We ran DFT (PBE) on the (111) surface of Fe (Fm-3m) (3.9 Å film) (remark: doubtful) and found that its net spin moment is 0.55 μB per atom.
We ran DFT-LDA on a (11-20) film of TaN (about 7 Å thick, with V for the outermost Ta) (remark: doubtful) and found that its net spin moment is 0.00 μB per atom.